Simulation summary

Calculations on the reaction SiHCl2* → SiCl2* + H* on Si-terminated HfSi(210) (axes b < c < a) with rev-vdW-DF2 yield a Si-H distance in the transition state (breaking bond) of 2.00 Å, a magnitude of the transition state's imaginary frequency (rigid slab) of 729 cm-1, a net Bader charge on the adsorbate in the transition state of -0.77 e and a zero-point correction to the forward barrier of -0.08 eV.
Calculations on Si3H8* → SiH3SiH2SiH2* + H* on the Si-terminated tetragonal MoSi2(112) surface with 1.8 C6H6/nm² preadsorbed (1.65 nm² of surface per periodic cell) with rev-vdW-DF2 yield a Si-H distance in the transition state (breaking bond) of 1.72 Å, a magnitude of the transition state's imaginary frequency (rigid slab) of 215 cm-1, a net Bader charge on the adsorbate in the transition state of -0.39 e and a zero-point correction to the forward barrier of -0.06 eV.
Calculations on the reaction SiH2I2* → SiHI2* + H* on Si-terminated PtSi(011) (axes b < a < c) precovered with 3.8 CH2CHCH2 per nm² (1.58 nm² of surface per periodic cell) with rev-vdW-DF2 (remark: the barrier may be too high, as the path starts above the reactants' lowest state; the layer rearranges into a higher form than its reference, and a lower one may exist) yield a Si-H distance in the transition state (breaking bond) of 1.72 Å, a magnitude of the transition state's imaginary frequency (rigid slab) of 419 cm-1, a net Bader charge on the adsorbate in the transition state of -0.21 e and a zero-point correction to the forward barrier of -0.13 eV.
Calculations on the fragmentation of adsorbed Si3H8 into adsorbed SiH3SiHSiH3 and one hydrogen adatom on the Si-terminated (111) face of C54 TiSi2 precovered with fluorine at an areal density of 15.4 atoms/nm² (1.36 nm² of surface per periodic cell) with rev-vdW-DF2 (remark: the layer has a lower arrangement that the search missed; the surface itself rearranges; counts from the reactant's rearranged layer; the top may be too high, as its layer is in a higher form than the reactant's; may include a further rebuilding of the surface) yield a Si-H distance in the transition state (breaking bond) of 2.01 Å, a magnitude of the transition state's imaginary frequency (rigid slab) of 528 cm-1, a net Bader charge on the adsorbate in the transition state of -0.05 e and a zero-point correction to the forward barrier of -0.04 eV.
Calculations on Si2H6* → SiH3SiH2* + H* on the Si-terminated CoSi2(111) surface with 3.4 acac/nm² preadsorbed (1.49 nm² cell, acac: acetylacetonate) with rev-vdW-DF2 (remark: the layer has a lower arrangement that the search missed; the surface itself rearranges; the layer rearranges into a higher form than its reference, and a lower one may exist) yield a Si-H distance in the transition state (breaking bond) of 1.74 Å, a magnitude of the transition state's imaginary frequency (rigid slab) of 570 cm-1, a net Bader charge on the adsorbate in the transition state of -0.28 e and a zero-point correction to the forward barrier of -0.05 eV.